First-principles data

We ran DD-PBE0 on a substitutional fluorine impurity (F_O) in amorphous In-Ga-Zn-O of composition In:Ga:Zn = 10:1:1 (at an O site originally bonded to In at 2.07 Å, In at 2.10 Å, In at 2.16 Å) (remark: a learned potential made the glass; not checked against measurements; one site in one model) and found that its V_O filling energy per ½F2 (charge 0 vacant, +1 occupied, ε_F at the CBM, negative if energy is released) is -4.59 eV and its V_O filling energy per ½F2 (charge +2 vacant, +1 occupied, ε_F at the CBM, negative if energy is released) is -4.52 eV.

When gaseous Si(allyl)Me3 (name: (allyl)trimethylsilane) is calculated with ωB97M-V without VV10//ωB97X-D3(BJ), the μ_tot is 0.63 D.